First-principles data

Task: estimate the r2SCAN+rVV10 result for LiCu2TaTe4 [I-42m].
Answer: computed excess of a free layer's least direct gap over its band gap 0.04 eV, depth of a free layer's highest filled level below the vacuum's 4.99 eV, step in the vacuum level across a free layer 0.00 eV, computed excess of a free layer's band gap over the crystal's 0.04 eV and net moment of a free layer 0 μB per nm²

Task: estimate the rev-vdW-DF2 result for BiInTe3 [P3m1].
Answer: computed excess of a free layer's least direct gap over its band gap 0.11 eV, depth of a free layer's highest filled level below the vacuum's 5.30 eV, step in the vacuum level across a free layer 0.79 eV, computed excess of a free layer's band gap over the crystal's 0.20 eV and net moment of a free layer 0 μB per nm²

Q: What does r2SCAN+D4 give for PtSe2 [P21/c]?
A: The computed excess of a free layer's least direct gap over its band gap is 0.09 eV, the depth of a free layer's highest filled level below the vacuum's is 5.68 eV, the step in the vacuum level across a free layer is 0.00 eV, the computed excess of a free layer's band gap over the crystal's is 0.48 eV and the net moment of a free layer is 0 μB per nm².

Q: What does r2SCAN+D4 give for LaAlGeI2 [R3m]?
A: The computed excess of a free layer's least direct gap over its band gap is 0.27 eV, the depth of a free layer's highest filled level below the vacuum's is 5.55 eV, the step in the vacuum level across a free layer is 1.34 eV, the computed excess of a free layer's band gap over the crystal's is -0.12 eV and the net moment of a free layer is 0 μB per nm².

Q: What does r2SCAN give for Zn2P2S6 [P-1]?
A: The computed excess of a free layer's least direct gap over its band gap is 0.40 eV, the depth of a free layer's highest filled level below the vacuum's is 6.44 eV, the step in the vacuum level across a free layer is 0.00 eV, the computed excess of a free layer's band gap over the crystal's is 0.10 eV and the net moment of a free layer is 0 μB per nm².

Q: What does r2SCAN+rVV10 give for Ac2GeBr2 [R-3m]?
A: The computed excess of a free layer's least direct gap over its band gap is 0.00 eV, the depth of a free layer's highest filled level below the vacuum's is 4.71 eV, the step in the vacuum level across a free layer is 0.00 eV, the computed excess of a free layer's band gap over the crystal's is 0.08 eV and the net moment of a free layer is 0 μB per nm².

Q: What does r2SCAN+rVV10 give for ZrH2Si2O5 [C2]?
A: The computed excess of a free layer's least direct gap over its band gap is 0.00 eV, the depth of a free layer's highest filled level below the vacuum's is 8.03 eV, the step in the vacuum level across a free layer is 0.00 eV, the computed excess of a free layer's band gap over the crystal's is 0.44 eV and the net moment of a free layer is 0 μB per nm².

Task: estimate the r2SCAN+rVV10 result for Ca2Y2Te5 [R-3m].
Answer: computed excess of a free layer's least direct gap over its band gap 0.61 eV, depth of a free layer's highest filled level below the vacuum's 6.44 eV, step in the vacuum level across a free layer 0.00 eV, computed excess of a free layer's band gap over the crystal's 0.28 eV and net moment of a free layer 0 μB per nm²

Q: What does rev-vdW-DF2 give for SbSeI [R-3m]?
A: The computed excess of a free layer's least direct gap over its band gap is 0.34 eV, the depth of a free layer's highest filled level below the vacuum's is 5.80 eV, the step in the vacuum level across a free layer is 0.02 eV, the computed excess of a free layer's band gap over the crystal's is 0.50 eV and the net moment of a free layer is 0 μB per nm².

Q: What does r2SCAN+rVV10 give for Be(OH)2 [C2]?
A: The computed excess of a free layer's least direct gap over its band gap is 0.12 eV, the depth of a free layer's highest filled level below the vacuum's is 7.01 eV, the step in the vacuum level across a free layer is 0.00 eV, the computed excess of a free layer's band gap over the crystal's is 0.29 eV and the net moment of a free layer is 0 μB per nm².

Task: estimate the r2SCAN+rVV10 result for BeHF [C2/m].
Answer: computed excess of a free layer's least direct gap over its band gap 0.03 eV, depth of a free layer's highest filled level below the vacuum's 7.57 eV, step in the vacuum level across a free layer 0.00 eV, computed excess of a free layer's band gap over the crystal's 0.35 eV and net moment of a free layer 0 μB per nm²

Task: estimate the r2SCAN+rVV10 result for CaHgI3 [P-31m].
Answer: computed excess of a free layer's least direct gap over its band gap 0.07 eV, depth of a free layer's highest filled level below the vacuum's 5.64 eV, step in the vacuum level across a free layer 0.00 eV, computed excess of a free layer's band gap over the crystal's 0.28 eV and net moment of a free layer 0 μB per nm²